{"compound": "α-cristobalite SiO2(101) with 4.9 single silanols per nm²", "system": "reaction O-GaEt2* + H2O + H2O → O-GaEt(OH)* + C2H6 + H2O (co-reactant's ligand exchange; following O-H* + GaEt3 → O-GaEt2* + C2H6; the grafted Ga is bonded to one O and one OH of the surface), 1.63 nm² cell", "method": "rev-vdW-DF2//r2SCAN+rVV10", "remark": "not checked against measurements", "E_ads of both co-adsorbed molecules before reaction (negative if bound) [eV]": -1.36, "E(separated products) − E(separated reactants) [eV]": -0.66, "energy change from the separated reactants to the separated products, at the energetically preferred site found [eV]": -1.10, "E_rxn with the gaseous product still adsorbed, relative to the separated reactants [eV]": -1.04, "E_des (both gaseous products together) [eV]": 0.37}